1. Fe5Al in C2/m: r2SCAN meta-GGA dNN(Fe–Fe) 2.42 Å, shortest Fe–Al bond length 2.51 Å
2. PdGaRhO6 in P42nm: r2SCAN meta-GGA in-plane (ab) electron effective mass 3.3 mₑ, electron effective mass along [001] 19 mₑ
3. Mn2Sn(PO4)3 in R-3c: r²SCAN+U Mn 3d electron count per atom (filled states) 5.0, barycentre of the filled part of the Mn 3d band referenced to the Fermi energy -3.19 eV, Sn 5s electron count per atom (filled states) 0.7, barycentre of the filled part of the Sn 5s band referenced to the Fermi energy -9.54 eV, Sn 5p electron count per atom (filled states) 0.9, barycentre of the filled part of the Sn 5p band referenced to the Fermi energy -7.34 eV
4. La2NiPt4As3 in P-4m2: r2SCAN meta-GGA mean atomic volume 19.1 Å³/atom